Simulation summary

ordered In₀.₅Ga₀.₅Te (P6₃mc, hexagonal), ultrathin sheet, 1-layer-thick film
functional: PBE+D3(BJ)
remark: doubtful
conduction band minimum below the vacuum level: 3.89 eV

HfZrTa2O8 (Pm), neutral Ta vacancy (site 1 of 2), 24-atom cell, from the pure elements
functional: GGA-PBEsol
defect formation energy: 2.57 eV

(100)-oriented ZrGeTe surface (P4/nmm, tetragonal), 11.6-Å-thick slab
functional: HSE06 hybrid DFT
E_vac − E_VBM: 4.25 eV

ordered W₀.₅Mo₀.₅VO₅ (P-4, tetragonal), ultrathin sheet, 1-layer-thick film
functional: PBE+D3(BJ)
cleavage energy: 0.61 J/m²